formula & space group & system & functional & electron affinity (EA) [eV] \\
\hline
(101) HfPd4Sb4Ti2 surface & I-42m & terminated by half a layer of Sb, with Pd beneath, from the bulk band edges & HSE06 & 3.82 \\